Calculations on the H_i–F_O pair in tetragonal tin(II) oxide (charge +2, atom: O with 1 H at 0.99 Å, 3 Sn at 2.26 to 2.39 Å and 1 F at 2.51 Å, 1.0 Å from the defect) with PBEsol ΔSCF on r²SCAN geometries (remark: such values missed their lab check) yield a core-level O 1s binding-energy shift (relative to the perfect crystal) of 1.66 eV. Calculations on a missing O atom near the interface of noncrystalline SiO2 with the β-Ga2O3(010) surface (at a depth of 1.5 Å in amorphous SiO2 from interface 1, 2-fold coordinated by Si) with HSE06 hybrid DFT (remark: one site in one model) yield a net spin moment (charge state +1) of 1 μB, a shortest distance across the vacancy, Si-Si (charge state +1) of 4.10 Å and a largest Hirshfeld spin of one atom, on Si (charge state +1) of 0.65 μB. Calculations on an extra Ga atom in amorphous LaAlO3 (charge +3, mean over cells' lowest sites) with r2SCAN meta-GGA (remark: a learned potential made the glass) yield a Bader charge of Ga of 1.90 e and a net spin moment of 0.0 μB. With G0W0@ωB97X-D3(BJ)//ωB97X-D3(BJ), we obtain for gaseous ZnCl(NSi2H6) (name: chloro(disilylamido)zinc) (remark: not checked against measurements) a binding energy of occupied level 14 (counted from the highest, with levels of like energy grouped) of 18.5 eV, a binding energy of occupied level 15 (counted from the highest, with levels of like energy grouped) of 18.9 eV, a binding energy of occupied level 16 (counted from the highest, with levels of like energy grouped) of 24.7 eV and a binding energy of occupied level 17 (counted from the highest, with levels of like energy grouped) of 25.6 eV. With transition-state theory on r²SCAN+rVV10, we obtain for a single S adatom on bare InAs(110) (remark: this method missed its lab check on barriers) a rate per path of hopping in the easiest direction (25 °C) of 0.12 s⁻¹, a rate per path of hopping in the easiest direction (100 °C) of 71 s⁻¹, a rate per path of hopping in the easiest direction (250 °C) of 100000 s⁻¹ and a rate per path of hopping in the easiest direction (400 °C) of 6e+06 s⁻¹. With DFT-LDA, we obtain for wurtzite AlN with Mg on 25% of the cation sites and V on 12.5% of the cation sites (stress-free, one quasi-random Al30Mg12V6N48 cell, lowest unconstrained path found for polarization reversal in 48 formula units) (remark: not checked against measurements) a switching barrier of 68.1 meV per formula unit. Calculations on a free-standing 4.71 nm thick (010) film of ZrSi2 [Cmcm] (31 atomic layers, both faces Si-terminated and cut 2.14 Å above the next Zr layer, 300 K, current along [100]) with PBEsol on rescaled r²SCAN geometries (remark: not checked against measurements) yield a ballistic conductance per width of 19.4 G₀/nm, a ballistic conductance per cross-sectional area of 0.321 ×10¹⁵ S/m², a ratio to the bulk's ballistic conductance per area of 0.945 and a ratio to the bulk's conductivity (at the same constant relaxation time) of 0.769. Calculations on aqueous Si-O bond breaking by two HF etchant molecules in the Si(OSiH3)(CH3)2-OSiH3 cluster model of low-k carbon-doped oxide (direct mechanism with no adduct intermediate, 3 additional explicit waters, preformed etchant complex at 1 mol/L) with PBE0-D3(BJ)/SMD//B3LYP-D4 (remark: this method missed its lab check; the change with temperature is unreliable) yield a log10 of the Eyring rate per bond in s⁻¹ (80 °C, 1 mol/L of preassociated etchant) of -1.1. With HSE06 on r²SCAN+rVV10 geometries, we obtain for an unsupported (111) nanosheet comprising 3 cationic layers of orthorhombic Pca21-HfO2 (P ∥ c, 4 × (O → 2 F) per face, 45 Å² cell) (remark: not checked against measurements; it may have no barrier to the lower form; only metastable; the k-mesh can miss a band edge) an ionisation energy (polarization's positive face) of 10.43 eV, an ionisation energy (polarization's negative face) of 11.13 eV, an electron affinity (polarization's positive face) of 4.00 eV, an electron affinity (polarization's negative face) of 4.71 eV and a calculated band gap (counting any surface states) of 6.42 eV. With r²SCAN+rVV10, we obtain for the etch step F2(g) → F (on a further Si and a further Si) + F (on the site's own Si), with the surface's Si-Si parted (the first reaction of F2 near the Si-Si dimer bond of (*Si)2(*SiH)SiH; biaxially strained by +2%) on Si(100)-(2×1), with one H on each dimer atom (1.23 nm² cell) (remark: not checked against measurements) a reaction energy (from the separated reactants to the product) of -5.96 eV. With r²SCAN on r²SCAN+rVV10 geometries, we obtain for the reaction Si-N + HCl → Si-Cl + H-N of one molecule with one Si-N bond in Si-rich a-SiN:H with 13 at.% H (Si52N56H16 model) (lowest obtained in a survey of bonds of the same type) (remark: barely checked against measurements; the glass is a bond-switching model; probably about 0.2 eV too low, to judge by coupled cluster on molecules; the attacked bond doesn't fully break) a transition-state energy (relative to the free gas and the empty glass) of 0.05 eV. With r2SCAN meta-GGA, we obtain for an O atom (bonded to 4 In; 2.70 Å from the defect) at an O vacancy holding one H (charge +1; as H on metal; the missing O was bonded to 4 In; nearest metals In at 1.9 Å, In at 2.2 Å, In at 2.2 Å, In at 2.7 Å and In at 3.4 Å) in am-In2O3 (remark: such values missed their lab check; a learned potential made the glass) a quadrupole coupling C_Q of ¹⁷O of 4.06 MHz and a field-gradient asymmetry η of 0.18.